{"formula": "hafnium(IV) silicate", "sg": "Pmn2₁, #31", "case": "(100) facet, 8.9 Å film", "xc": "PBE", "ionization energy [eV]": 5.68}
{"formula": "perovskite sodium magnesium trifluoride", "sg": "Pnma, #62", "case": "(100) facet, 8.2 Å film", "xc": "r²SCAN", "ionization energy [eV]": 8.50}